Computed values

compound; symmetry; functional; result
CoGa2InO6; C2/c, No. 15; r2SCAN+U; average spin moment per Co atom including induced moments 4 Bohr magnetons
C28H34CoN4O12; P-1, No. 2; r2SCAN+rVV10; average spin moment per Co atom including induced moments 3 Bohr magnetons
Cl6Rb2Tc; Fm-3m, No. 225; r2SCAN+rVV10; average spin moment per Tc atom including induced moments 3 Bohr magnetons
ScVCo; Imma; r²SCAN; "average spin moment per V atom including induced moments 0.73 Bohr magnetons; average spin moment per Co atom including induced moments 0.20 Bohr magnetons"
ClFeLiO4W; P21/m, No. 11; r2SCAN+U; average spin moment per Fe atom including induced moments 4 Bohr magnetons
BiNiCrO5; P-1; r²SCAN; "average spin moment per Ni atom including induced moments 1.87 Bohr magnetons; average spin moment per Cr atom including induced moments 0.87 Bohr magnetons"
CuBr2·4H2O; P21/c, No. 14; r2SCAN+U+rVV10; average spin moment per Cu atom including induced moments 1 Bohr magnetons
Ba4O6Rh; R-3c, No. 167; r²SCAN; average spin moment per Rh atom including induced moments 0.98 Bohr magnetons
Ac2FeInO6; C2/m, No. 12; r2SCAN+U; average spin moment per Fe atom including induced moments 5 Bohr magnetons
Cr3Na3O8Ti; R-3m, No. 166; r2SCAN+U; average spin moment per Cr atom including induced moments 3 Bohr magnetons
perovskite CaCrO3; -; r2SCAN+U; average spin moment per Cr atom including induced moments 2 Bohr magnetons
CrPSe; P213, No. 198; r²SCAN; average spin moment per Cr atom including induced moments 3 Bohr magnetons